DFT results

- Ti5In (Cmmm): r²SCAN unit-cell parameter a 4.154 angstrom, cell parameter along the b axis 12.54 angstrom, lattice parameter c 4.107 angstrom, crystal density 5.498 g/cm3, average nearest-neighbor distance ⟨dNN⟩ 2.869 angstrom, shortest interatomic contact 2.843 angstrom
- Ca2Pt6Si3 (P31m), Sn substituting for Si, 1 in 9: r²SCAN unit-cell parameter a 7.348 angstrom, lattice parameter c 4.213 angstrom, average of the 5 shortest interatomic distances from the doping site 2.637 angstrom, change in average atomic volume 2.200 %
- Ba2In2O5 (P4/mmm), Hg substituting for In, 1 in 8: r²SCAN unit-cell parameter a 4.214 angstrom, lattice parameter c 8.382 angstrom, average of the 5 shortest interatomic distances from the doping site 2.177 angstrom, change in average atomic volume 0.488 %
- AlNb2C (Cm, No. 8): r²SCAN unit-cell parameter a 5.360 angstrom, cell parameter along the b axis 3.095 angstrom, lattice parameter c 7.244 angstrom, crystal density 6.412 g/cm3, average nearest-neighbor distance ⟨dNN⟩ 2.352 angstrom, mean bond length at the Al site for 12-fold coordination 2.986 angstrom; vs measured: AlNb2C (P63/mmc): density 6.5 g/cm³
- La4SbP2Se (P2/m, No. 10): r²SCAN unit-cell parameter a 7.562 angstrom, cell parameter along the b axis 4.372 angstrom, lattice parameter c 7.647 angstrom
- α-titanium (P63/mmc, No. 194): r²SCAN unit-cell parameter a 2.932 angstrom, lattice parameter c 4.649 angstrom; vs measured: a = 2.95, c = 4.65 Å (α (hcp))
- SnGe3Si6 (I-4m2, No. 119): r²SCAN unit-cell parameter a 3.964 angstrom, lattice parameter c 28.19 angstrom
- FePt3 (P4/mmm, No. 123), Nb atom occupying a Fe lattice site, substitution level 1/8: r²SCAN unit-cell parameter a 3.904 angstrom, lattice parameter c 3.880 angstrom, average of the 12 shortest interatomic distances from the doping site 2.759 angstrom, change in average atomic volume 0.917 %
- In5GaN5Sb (P3m1, No. 156): r²SCAN unit-cell parameter a 3.640 angstrom, lattice parameter c 18.23 angstrom
- H2P2ZrO6, N substituting for O in a sheet, 1 in 18: r²SCAN unit-cell parameter a 5.473 angstrom, thickness excluding van der Waals radii 6.132 angstrom, mean separation between the doped site and its nearest neighbour (NN) 1.606 angstrom, change in the in-plane area per atom 0.519 %
- ZnTe (P6422): HSE unit-cell parameter a 4.313 angstrom, lattice parameter c 9.731 angstrom
- 1T-hafnium(IV) sulfide: rVV10 unit-cell parameter a 3.668 angstrom, lattice parameter c 5.853 angstrom; vs measured: a = 3.64, c = 5.84 Å (hexagonal)